Calculated properties

rhombohedral aluminium fluoride, interstitial Si (Si<sub>i</sub>)
functional: DD-RSH-CAM
remark: this charge state isn't settled
d<sub>min</sub>(Si–F), q = +4: 1.63 angstrom
d<sub>min</sub>(Si–F), q = +2: 2.12 angstrom
d<sub>min</sub>(Si–F), q = 0: 1.56 angstrom
d<sub>min</sub>(Si–F), q = -1: 1.61 angstrom
d<sub>min</sub>(Si–F), q = -2: 1.65 angstrom